trigonal SnZrNb₂S₈ in P3m1, neutral S-on-Sn antisite (S_Sn), 48-atom host supercell by r2SCAN+D3(BJ) -> mean outward shift of the defect site's first shell of neighbours -0.088 Å, largest shift of a host atom 0.091 Å
cubic TiFe₃C in Pm3̄m, neutral C vacancy (V_C), 35-atom host supercell by r2SCAN -> mean outward shift of the defect site's first shell of neighbours -0.068 Å, largest shift of a host atom 0.097 Å
cubic Cu₃PS₄ in P4̄3m, neutral P-on-Cu antisite (P_Cu), 32-atom host supercell by r2SCAN -> mean outward shift of the defect site's first shell of neighbours -0.115 Å, largest shift of a host atom 1.027 Å
tetragonal Ba₃In₂O₅Cl₂ in I4/mmm, neutral Cl vacancy (V_Cl), 24-atom host supercell by r2SCAN -> mean outward shift of the defect site's first shell of neighbours -0.015 Å, largest shift of a host atom 0.117 Å
tetragonal Co₄PtAl₅ in P4/mmm, neutral Co-on-Al antisite (Co_Al) (site 3 of 3), 40-atom host supercell by r2SCAN -> mean outward shift of the defect site's first shell of neighbours -0.015 Å, largest shift of a host atom 0.064 Å
tetragonal Sr₄PbO₅ in I4, neutral Sr-on-Pb antisite (Sr_Pb), 40-atom host supercell by HSE06 -> mean outward shift of the defect site's first shell of neighbours 0.337 Å, largest shift of a host atom 0.425 Å
monoclinic NiAg₅Cu₆Sn₄ in Pm, neutral Ag vacancy (V_Ag) (site 4 of 5), 32-atom host supercell by PBEsol -> mean outward shift of the defect site's first shell of neighbours -0.088 Å, largest shift of a host atom 0.251 Å
Mg5ZnO6 in P4/mmm, neutral Zn-on-Mg antisite (site 1 of 3), 48-atom cell by HSE06 -> mean outward shift of the defect site's first shell of neighbours 0.024 Å, largest shift of a host atom 0.027 Å
Sn12GeSiO16 in P3m1, neutral Sn vacancy (site 3 of 4), 30-atom cell by r2SCAN -> mean outward shift of the defect site's first shell of neighbours 0.243 Å, largest shift of a host atom 0.647 Å
Ge10SiC in Cm, neutral Ge vacancy (site 2 of 10), 36-atom cell by r2SCAN -> mean outward shift of the defect site's first shell of neighbours -0.330 Å, largest shift of a host atom 0.512 Å
trigonal TiTa₃Nb₂C₃ in P3m1, neutral Nb-on-Ta antisite (Nb_Ta) (site 3 of 3), 36-atom host supercell by r2SCAN -> mean outward shift of the defect site's first shell of neighbours 0.008 Å, largest shift of a host atom 0.010 Å
tetragonal Y₅IrZn₄ in P4/mmm, neutral Ir-on-Zn antisite (Ir_Zn) (14-fold site), 40-atom host supercell by r2SCAN -> mean outward shift of the defect site's first shell of neighbours -0.035 Å, largest shift of a host atom 0.097 Å
monoclinic YSc₄AlN₆ in P2/m, neutral N vacancy (V_N) (site 4 of 4), 24-atom host supercell by r2SCAN -> mean outward shift of the defect site's first shell of neighbours 0.067 Å, largest shift of a host atom 0.133 Å
SrGaSi in I41md, neutral Ga vacancy, 30-atom cell by r2SCAN -> mean outward shift of the defect site's first shell of neighbours 0.120 Å, largest shift of a host atom 0.168 Å
tetragonal CaZn₄Si₃ in P4/mmm, neutral Zn vacancy (V_Zn), 32-atom host supercell by r2SCAN -> mean outward shift of the defect site's first shell of neighbours -0.060 Å, largest shift of a host atom 0.111 Å
tetragonal La₄Cu₂O in I4/mmm, neutral La vacancy (V_La) (next to 1 Cu and 1 O), 35-atom host supercell by r2SCAN -> mean outward shift of the defect site's first shell of neighbours 0.024 Å, largest shift of a host atom 0.310 Å
tetragonal La₁₄InSn in P4/mmm, neutral La vacancy (V_La) (site 4 of 5), 32-atom host supercell by r2SCAN -> mean outward shift of the defect site's first shell of neighbours -0.152 Å, largest shift of a host atom 0.471 Å
monoclinic InTe in C2/m, neutral Te-on-In antisite (Te_In) (site 3 of 3), 36-atom host supercell by r2SCAN+D3(BJ) -> mean outward shift of the defect site's first shell of neighbours 0.228 Å, largest shift of a host atom 0.407 Å
In2GaSe2S in P3m1, neutral S-on-Ga antisite (site 1 of 2), 36-atom cell by r2SCAN+D3(BJ) -> mean outward shift of the defect site's first shell of neighbours 0.230 Å, largest shift of a host atom 0.508 Å
Ag4Zn2Al in Cmmm, neutral Zn vacancy, 28-atom cell by r2SCAN -> mean outward shift of the defect site's first shell of neighbours -0.069 Å, largest shift of a host atom 0.150 Å
monoclinic InGa₄NAs₄ in Cm, neutral In-on-Ga antisite (In_Ga) (site 3 of 4), 30-atom host supercell by r2SCAN -> mean outward shift of the defect site's first shell of neighbours 0.137 Å, largest shift of a host atom 0.151 Å
CmPd3 in Pm-3m, neutral Pd-on-Cm antisite, 32-atom cell by PBEsol -> mean outward shift of the defect site's first shell of neighbours -0.072 Å, largest shift of a host atom 0.072 Å
orthorhombic HfTi₂N₄ in Cmcm, neutral Ti vacancy (V_Ti), 42-atom host supercell by r2SCAN -> mean outward shift of the defect site's first shell of neighbours 0.205 Å, largest shift of a host atom 0.606 Å
hexagonal Nb₃MoN₄ in P6̄m2, neutral Mo vacancy (V_Mo), 32-atom host supercell by r2SCAN -> mean outward shift of the defect site's first shell of neighbours 0.077 Å, largest shift of a host atom 0.083 Å
tetragonal MnNi₅Sb in P4/mmm, neutral Sb-on-Ni antisite (Sb_Ni) (12-fold site), 28-atom host supercell by r2SCAN -> mean outward shift of the defect site's first shell of neighbours 0.074 Å, largest shift of a host atom 0.129 Å
orthorhombic Ta₅Cr in Cmmm, neutral Cr vacancy (V_Cr), 24-atom host supercell by r2SCAN -> mean outward shift of the defect site's first shell of neighbours -0.075 Å, largest shift of a host atom 0.116 Å
tetragonal Ba₂Ag₄BiAs₃ in P4̄m2, neutral As vacancy (V_As) (4-fold site), 30-atom host supercell by r2SCAN -> mean outward shift of the defect site's first shell of neighbours 0.177 Å, largest shift of a host atom 0.212 Å
NiAg4Al5 in Pm, neutral Ni-on-Al antisite (site 1 of 5), 40-atom cell by PBEsol -> mean outward shift of the defect site's first shell of neighbours -0.073 Å, largest shift of a host atom 0.229 Å
monoclinic HfTiWGe₆ in P2, neutral Ge vacancy (V_Ge) (next to 5 Ge, 1 Hf, 1 Ti and 3 W), 36-atom host supercell by r2SCAN -> mean outward shift of the defect site's first shell of neighbours -0.058 Å, largest shift of a host atom 0.416 Å
monoclinic Na₂TlFeO₄ in P2/m, neutral O vacancy (V_O) (6-fold site), 32-atom host supercell by HSE06 -> mean outward shift of the defect site's first shell of neighbours 0.042 Å, largest shift of a host atom 0.852 Å
monoclinic MgSnZn₂O₄ in Cm, neutral Zn vacancy (V_Zn) (site 1 of 2), 32-atom host supercell by r2SCAN -> mean outward shift of the defect site's first shell of neighbours 0.332 Å, largest shift of a host atom 0.800 Å
PtNi6AgAl8 in Cmmm, neutral Ni-on-Al antisite (8-fold site), 32-atom cell by r2SCAN -> mean outward shift of the defect site's first shell of neighbours -0.001 Å, largest shift of a host atom 0.087 Å